First-principles data

Calculations on neutral C at an interstitial site (Cᵢ) in Cu₂MgSr [P6₃/mmc, No. 194] (32-atom cell, μi = μi(pure element)) with r2SCAN yield a defect formation energy of 1.57 eV.

Calculations on a neutral missing Se atom (V_Se) (next to 2 Mo and 1 W) in ordered W₀.₂₅Mo₀.₇₅SSe [Pmm2, No. 25] (24-atom cell, μi = μi(pure element)) with r²SCAN+rVV10 yield a defect formation energy of 3.18 eV.

With HSE06, we obtain for a neutral Ge-on-Mo antisite (Ge_Mo) (next to 2 Ti) in Mo₅TiGe₂ [P-4m2, No. 115] (32-atom cell, μi = μi(pure element)) (remark: doubtful: it includes the strain energy of another functional's geometry) a defect formation energy of 1.76 eV.

With HSE06, we obtain for a neutral Nb-on-Ru antisite (next to 4 Al, 3 Nb and 1 Ti) in Ti2NbRu6Al3 [P-3m1] (36-atom cell, from the pure elements) (remark: doubtful: it includes the strain energy of another functional's geometry) a defect formation energy of 1.74 eV.

With r2SCAN, we obtain for a neutral missing Ca atom (V_Ca) in Nb₃Ca₂O₈ [C2/m, No. 12] (26-atom cell, μi = μi(pure element)) (remark: doubtful: a missing or small moment may come from starting with too little spin, or none) a defect formation energy of 3.57 eV.

With HSE06, we obtain for a neutral As-on-B antisite (As_B) (site 3 of 4) in B₃P₂As [Pmm2, No. 25] (24-atom cell, μi = μi(pure element)) (remark: doubtful: it includes the strain energy of another functional's geometry) a defect formation energy of 4.57 eV.

Calculations on a neutral Sr interstitial in SrRhAs [P63/mmc] (24-atom cell, from the pure elements) with SCAN+rVV10 (remark: doubtful: it includes the strain energy of another functional's geometry) yield a defect formation energy of 2.89 eV.

Calculations on a neutral Si-on-Mg antisite (Si_Mg) in Cu₂MgSiS₂Se₂ [C2, No. 5] (32-atom cell, μi = μi(pure element)) with r2SCAN yield a defect formation energy of 4.22 eV.

Calculations on a neutral missing Mo atom (V_Mo) (next to 4 Mo and 4 Ta) in Mo₃Ta₂ [R-3m, No. 166] (supercell size: 35 atoms, chemical potential limit: Ta-rich) with MS-PBEl (remark: doubtful: it includes the strain energy of another functional's geometry) yield a defect formation energy of 3.99 eV.

Calculations on the neutral Se self-interstitial (Seᵢ) in SnHf₂S₄Se₂ [Cm, No. 8] (27-atom cell, μi = μi(pure element)) with HSE06+D3(BJ) (remark: doubtful: it includes the strain energy of another functional's geometry) yield a defect formation energy of 1.15 eV.

Calculations on a neutral Ta interstitial in Ta3NbW2C3 [P3m1] (36-atom cell, from the pure elements) with PBEsol yield a defect formation energy of 8.78 eV.

With MACE-MPA-0 (machine-learned potential), we obtain for neutral H at an interstitial site (Hᵢ) in PbCdK₂O₄ [P2/m, No. 10] (32-atom cell, μi = μi(pure element)) a defect formation energy of -0.69 eV.

With r2SCAN, we obtain for a neutral missing Ta atom (V_Ta) in PtTaTe₅ [P2₁/m, No. 11] (28-atom cell, μi = μi(pure element)) (remark: doubtful: it includes the strain energy of another functional's geometry) a defect formation energy of 3.23 eV.

Calculations on a neutral missing Sn atom (V_Sn) in SnZnNbTi [Pmmm, No. 47] (32-atom cell, μi = μi(pure element)) with BEEF-vdW (remark: doubtful: it includes the strain energy of another functional's geometry) yield a defect formation energy of 2.42 eV.

Calculations on a neutral missing Cd atom (V_Cd) in Zn₄CdMgS₆ [R3m, No. 160] (48-atom cell, μi = μi(pure element)) with PBEsol (remark: doubtful) yield a defect formation energy of 3.46 eV.

Calculations on a neutral missing Y atom (V_Y) in ScYNa₂Se₄ [P2/m, No. 10] (32-atom cell, μi = μi(pure element)) with HSE06 (remark: doubtful: it includes the strain energy of another functional's geometry) yield a defect formation energy of 9.48 eV.

Calculations on a neutral missing Cu atom (V_Cu) (next to 6 Cu and 6 Si) in Cu₃Si₂ [R-3m, No. 166] (supercell size: 35 atoms, chemical potential limit: Si-rich) with HSE06 (remark: doubtful: it includes the strain energy of another functional's geometry) yield a defect formation energy of 0.67 eV.

Calculations on a neutral missing Sb atom (V_Sb) (site 2 of 3) in ZnY₂Sb₄ [P-4m2, No. 115] (28-atom cell, μi = μi(pure element)) with HSE06 (remark: doubtful: it includes the strain energy of another functional's geometry) yield a defect formation energy of 0.99 eV.

With PET-OMat-S (machine-learned potential), we obtain for a neutral Mo-on-Se antisite (Mo_Se) (next to 2 Mo and 1 W) in a sheet of VMoWSe₆ (27-atom cell, μi = μi(pure element)) a defect formation energy of 4.47 eV.

With r²SCAN+SOC, we obtain for a neutral missing Pd atom (V_Pd) (site 3 of 5) in Sn₃AuPd₁₂ [P4/mmm, No. 123] (32-atom cell, μi = μi(pure element)) (remark: doubtful: it includes the strain energy of another functional's geometry) a defect formation energy of 0.97 eV.

Calculations on a neutral missing N atom (V_N) in Rh₂LaSrN₂ [P-4m2, No. 115] (24-atom cell, μi = μi(pure element)) with HSE06 (remark: doubtful: it includes the strain energy of another functional's geometry) yield a defect formation energy of 2.82 eV.

Calculations on a neutral missing Zn atom (V_Zn) (site 2 of 2) in ordered Mg₀.₅Zn₁.₅SiO₄ [C2, No. 5] (28-atom cell, μi = μi(pure element)) with PBEsol yield a defect formation energy of 6.55 eV.

Calculations on a neutral missing H atom (V_H) (4-fold site) in NaFrH₂ [P4/nmm, No. 129] (32-atom cell, μi = μi(pure element)) with AM05 (remark: doubtful: it includes the strain energy of another functional's geometry) yield a defect formation energy of 0.85 eV.

With HSE06, we obtain for a neutral N interstitial in Hf3Co2Zn3 [P31m] (24-atom cell, from the pure elements) (remark: doubtful: it includes the strain energy of another functional's geometry) a defect formation energy of -0.45 eV.

With PBEsol, we obtain for a neutral B-on-Mg antisite (B_Mg) in ZnIr₅Mg₂B₂ [P4/mbm, No. 127] (40-atom cell, μi = μi(pure element)) (remark: doubtful) a defect formation energy of 3.11 eV.

Calculations on a neutral missing vanadium atom (Va_V) (6-fold site) in W₂V₁₁ [R-3m, No. 166] (supercell size: 52 atoms, chemical potential limit: W-rich) with SG4 (remark: doubtful: it includes the strain energy of another functional's geometry) yield a defect formation energy of 2.55 eV.

Calculations on a neutral Ti-on-Ir antisite in ZrTiIr2Co2Zn2 [P-4m2] (32-atom cell, from the pure elements) with r2SCAN yield a defect formation energy of 1.97 eV.

With r2SCAN, we obtain for a neutral missing Pt atom (V_Pt) in PtRh₂ [Pnma, No. 62] (supercell size: 24 atoms, chemical potential limit: Rh-rich) a defect formation energy of 1.72 eV.

Calculations on a neutral Nb-on-Ag antisite (Nb_Ag) in AgCo₄Nb [F-43m, No. 216] (24-atom cell, μi = μi(pure element)) with PBEsol yield a defect formation energy of -1.05 eV.

With HSE06, we obtain for a neutral Ti-on-Zr antisite (8-fold site) in Zr3TiO8 [I-42m] (24-atom cell, from the pure elements) (remark: doubtful: it includes the strain energy of another functional's geometry) a defect formation energy of 2.64 eV.

With PET-MAD-S 1.6+D3(BJ) (machine-learned potential), we obtain for the neutral Rh self-interstitial (Rhᵢ) in Rh₂SrP₂ [P3₂21, No. 154] (30-atom cell, μi = μi(pure element)) a defect formation energy of 0.88 eV.

With SevenNet-l3i5 (machine-learned potential), we obtain for a neutral As-on-P antisite (As_P) in CdSiAsP [I2₁2₁2₁, No. 24] (32-atom cell, μi = μi(pure element)) a defect formation energy of 0.15 eV.